vanadium indium fluoride VInF3 in C2/m, #12, (110) surface, d_slab = 11.1 Å
functional: r2SCAN+D3(BJ)-ATM
max. atomic spin moment ms: 2.018 μ_B

barium ruthenium copper oxide Ba3RuCu2O9 in P-3m1, #164
functional: HSEsol
max. atomic spin moment ms: 0.957 μ_B

cesium indium vanadium chloride CsInVCl6 in P312, #149, (11-20) surface, d_slab = 6.5 Å
functional: r2SCAN+rVV10
remark: not the ground state
max. atomic spin moment ms: 2.483 μ_B

BaRhTeO6 in P312, #149, (11-20) surface, d_slab = 10.5 Å
functional: HSE06 hybrid DFT
remark: doubtful: a missing or small moment may come from starting with too little spin, or none
max. atomic spin moment ms: 0.000 μ_B

strontium molybdenum aluminum oxide Sr4MoAlO8 in Cmmm, #65
functional: MGGAC
remark: doubtful: differences from other cells or methods may come from unequal k-meshes, smearings or other settings
max. atomic spin moment ms: 0.793 μ_B

plutonium platinum silicide PuPt2Si2 in Cmme, #67, Sb_Si center (4-fold site), 1/12 substitution
functional: DFT-LDA
remark: not the ground state; doubtful: the result may have an error that comes from the set-up or the analysis
max. atomic spin moment ms: 4.923 μ_B

AmOCl in P4/nmm, #129
functional: LDA+U
max. atomic spin moment ms: 5.328 μ_B

copper manganese selenide CuMn2Se4 in Fd-3m, #227
functional: HSE06 hybrid DFT
max. atomic spin moment ms: 4.113 μ_B

Co2B2O5 in P-1, #2
functional: AK13
max. atomic spin moment ms: 2.745 μ_B

VH4O2Cl2 in C2/m, #12
functional: DFT (PBEsol)
remark: not the ground state
max. atomic spin moment ms: 2.604 μ_B

silver manganese chromium sulfide Ag2MnCr2S6 in C2/m, #12, (010) surface, d_slab = 15.4 Å
functional: DFT-LDA
max. atomic spin moment ms: 3.164 μ_B

rhombohedral perovskite LaNiO3
functional: HSE06 hybrid DFT
max. atomic spin moment ms: 1.210 μ_B

calcium vanadium oxide CaV3O8 in C2/m, #12, (110) surface, d_slab = 14.0 Å
functional: r2SCAN+rVV10
max. atomic spin moment ms: 0.810 μ_B

U2SbN2 in I4/mmm, (101) surface, 7.3 Å film
functional: HISS
max. atomic spin moment ms: 1.577 μ_B

Fe2P2O7 in C2/m, (010) surface, 4.0 Å film
functional: DFT (PBEsol)
max. atomic spin moment ms: 3.336 μ_B

K2CuPbN6O12 in Fmmm, #69
functional: r2SCAN meta-GGA
max. atomic spin moment ms: 0.538 μ_B